Computed values

Q: What does PBEsol on HSE06 geometries give for Mn on Ga's site next to interstitial F in wurtzite GaN (space group P63mc) (charge +2, spin 1/2, about Cs symmetry, nucleus: Ga with 4 N at 1.93 to 1.99 Å, 3.19 Å from the atom with the most spin, mean of 2 alike) (remark: may be spin-contaminated; the sign means little, as η is near 1)?
A: The ⁶⁹Ga nuclear quadrupole coupling eQV_zz/h is 12.2 MHz.